Calculated properties

Task: estimate the r2SCAN result for Na5HfNb3O12 (space group P3).
Answer: net magnetic moment μ 0.00 μB/atom

Task: estimate the r2SCAN result for Ag2HgSnS4 (space group I-42m).
Answer: net magnetic moment μ 0.00 μB/atom